First-principles data

## V₅Ti (P-3m1)
hybrid DFT (HSE06) results
formation energy: 0.06 eV/atom

## GaAgTi (Amm2)
DFT (r2SCAN) results
formation energy: -0.20 eV/atom

## InHSe (P-1)
rVV10 results
formation energy: -0.30 eV/atom

## AgCu (P4/nmm)
TM results
formation energy: 0.07 eV/atom

## Cd2Zn3O5 (Cm)
DFT (r2SCAN) results
formation energy: -1.43 eV/atom

## TiHf₂Ba₃P₆ (C2/m)
optB88-vdW results
formation energy: -1.21 eV/atom

## CaPd2PSb (I4mm)
DFT (LDA) results
remark: doubtful: it includes the strain energy of another functional's geometry
formation energy: -0.77 eV/atom

## CdAg₂O₄ (I4₁/a)
DFT (r2SCAN) results
formation energy: -0.47 eV/atom

## In₂Zn₂Ag₂Se₅S (P1)
DFT (r2SCAN) results
formation energy: -0.63 eV/atom

## ScAgSn (Amm2)
DFT-PBEsol results
formation energy: -0.49 eV/atom

## Y₂LaNC₂ (P-3m1)
RPA@r2SCAN results
remark: doubtful: it includes the strain energy of another functional's geometry
formation energy: -0.52 eV/atom

## InZnCsF₆ (P312)
DFT (r2SCAN) results
formation energy: -2.81 eV/atom

## GaIn₃As₃P (R3m)
DFT (r2SCAN) results
formation energy: -0.36 eV/atom

## RuCuW₄Ta₄ (Cmmm)
DFT (LDA) results
remark: doubtful: it includes the strain energy of another functional's geometry
formation energy: -0.02 eV/atom

## BeZn3Se4 (R3m)
SOGGA results
remark: doubtful: it includes the strain energy of another functional's geometry
formation energy: -0.62 eV/atom

## Sn₂Sr₄TeSe₅ (C2/m)
MACE-MPA-0 (machine-learned potential) results
formation energy: -1.44 eV/atom

## Al7P3AsSb3 (R3m)
DFT (r2SCAN) results
formation energy: -0.45 eV/atom

## SnAu₂Zn (Pm)
SevenNet-l3i5 (machine-learned potential) results
remark: doubtful: it relaxed to a cell whose proportions differ from the given one's by over 8%
formation energy: -0.13 eV/atom

## NiRu₂Ti (P4/mmm)
DFT (r2SCAN) results
formation energy: -0.31 eV/atom

## Sn₂Ge₇Si (Cm)
LDA+SOC results
remark: doubtful: it includes the strain energy of another functional's geometry
formation energy: 0.04 eV/atom

## Li2Mg2InGaO6 (C2)
LAK results
remark: doubtful: it includes the strain energy of another functional's geometry
formation energy: -2.42 eV/atom

## GeSc₄STe₆ (P-3m1)
r2SCAN+SOC results
remark: doubtful: it includes the strain energy of another functional's geometry
formation energy: -1.22 eV/atom

## In₂HgSrGe (I4mm)
DFT (r2SCAN) results
formation energy: -0.36 eV/atom

## HfLaSrBaO₆ (Cm)
DFT (LDA) results
remark: doubtful: it includes the strain energy of another functional's geometry
formation energy: -3.36 eV/atom

## InBiSe2 (R3m)
mBEEF results
formation energy: -0.29 eV/atom

## ZnCuPdLa (R3m)
r2SCAN+D3(BJ)-ATM+SOC results
formation energy: -0.49 eV/atom

## Rh₂IrV₃ (C2/m)
PET-OMat-S (machine-learned potential) results
formation energy: -0.42 eV/atom

## Sc2RuNi (Fm-3m)
TPSS results
formation energy: -0.54 eV/atom

## SbNSe (P21/c)
rVV10 results
formation energy: -0.05 eV/atom

## AgFr₂AsCl₆ (Fm-3m)
PET-MAD-S 1.6+D3(BJ) (machine-learned potential) results
formation energy: -1.50 eV/atom

## Cd2Zn2Se3Te (Pm)
DFT-PBEsol results
formation energy: -0.54 eV/atom

## Ir₃RuSr₈ (Pm-3m)
PET-OMat-S (machine-learned potential) results
formation energy: 0.06 eV/atom